Calculated properties

crystal	symmetry	method	enthalpy of formation [eV per atom]	experiment
VF3	Pm-3m	r2SCAN	-3.25	VF3 (R-3c): formation enthalpy = -319 kcal/mol (298 K)